Simulation summary

According to HSE06 on r2SCAN geometries (VASP), Sb on As's site at the extrinsic stacking fault on (111) in GaAs (space group F-43m) (charge 0) (remark: not checked against measurements) has a segregation energy (on the site nearest the fault plane, negative if bound) of -0.008 eV and a segregation energy (on the lowest site near the fault, negative if bound) of -0.015 eV.
At the PBEsol on rescaled r2SCAN geometries (VASP) level, Sb solute atom at an Si lattice site, coherent TB on (111), in Si (space group Fd-3m) (q = +1) (remark: not checked against measurements) shows a segregation energy (on the site nearest the fault plane, negative if bound) of -0.045 eV.
At the r2SCAN level, Ti on In's site at the I2 stacking fault on (0001) in InN (space group P63mc) (charge +1) (remark: not checked against measurements) shows a segregation energy (on the site nearest the fault plane, negative if bound, from the side of the polar fault on which the guest's energy is lower) of 0.143 eV and a segregation energy (on the lowest site near the fault, negative if bound, from the side of the polar fault on which the guest's energy is lower) of 0.003 eV.
According to r2SCAN+rVV10 on rescaled rev-vdW-DF2 geometries, substitutional Hf at the Co site 0.1 Å below the Co/Si-terminated CoSi(100) surface (remark: the same calculation in rev-vdW-DF2 missed its lab check on pure metals; the slab may have a lower magnetic state) has a segregation energy (from the like site 4.3 Å deep, negative if this site is favored) of -2.34 eV.
At the RPBE on r2SCAN geometries level, tungsten replacing silver at the intrinsic stacking fault on the (111) plane in Ag (space group Fm-3m) (remark: not checked against measurements) shows a segregation energy (on the site nearest the fault plane, negative if bound) of 0.040 eV and a segregation energy (on the lowest site near the fault, negative if bound) of 0.003 eV.
According to PBEsol on r2SCAN geometries, S replacing Ru at the I_1 fault, (0001) plane, in Ru (space group P6_3/mmc) (remark: not checked against measurements; a lower structure may be missing) has a segregation energy (on the site nearest the fault plane, negative if bound) of -0.339 eV.
According to PBEsol on r2SCAN geometries, O_C at the (111) extrinsic stacking fault in SiC (space group F-43m) (q = 0) (remark: not checked against measurements; a lower structure may be missing) has a segregation energy (on the site nearest the fault plane, negative if bound) of 0.780 eV and a segregation energy (on the lowest site near the fault, negative if bound) of 0.368 eV.
At the r2SCAN level, Sc dopant at an Ti lattice site, cation-plane coherent TB on (111), in TiN (space group Fm-3m) (remark: not checked against measurements) shows a segregation energy (on the site nearest the fault plane, negative if bound) of 0.127 eV, a segregation energy (on the lowest site near the fault, negative if bound) of -0.045 eV and a change in the fault energy per 1% of sites (estimated for a dilute random solution) of 4.3 mJ/m².
At the PBEsol on rescaled r2SCAN geometries (VASP) level, Te solute atom at an Ge lattice site, coherent TB on (111), in Ge (space group Fd-3m) (q = 0) (remark: not checked against measurements; the reference site may not be converged; the charge may not stay on the guest; a lower structure may be missing) shows a segregation energy (on the site nearest the fault plane, negative if bound) of -0.112 eV and a segregation energy (on the lowest site near the fault, negative if bound) of -0.195 eV.
At the RPBE on r2SCAN geometries level, magnesium on the iridium sublattice at the γ_us configuration for (111) slip by 1/6[11-2] in Ir (space group Fm-3m) (remark: not checked against measurements) shows a segregation energy (on the site nearest the fault plane, negative if bound) of -0.156 eV.
At the r2SCAN level, interstitial He at the intrinsic stacking fault on (111) in Cu (space group Fm-3m) (remark: not checked against measurements) shows a segregation energy (on the lowest site in the fault, negative if bound) of -0.043 eV.
According to BEEF-vdW on rescaled rev-vdW-DF2 geometries, substitutional S at the Ir site 0.8 Å below the Si-terminated IrSi(011) surface (unit cell with b < a < c, S leaves the site during geometry optimization) (remark: the same calculation in rev-vdW-DF2 missed its lab check on pure metals; reference state: a whole plane shifted sideways, so it may depend on the slab's size) has a segregation energy (from the like site 3.5 Å deep, negative if this site is favored) of -1.67 eV.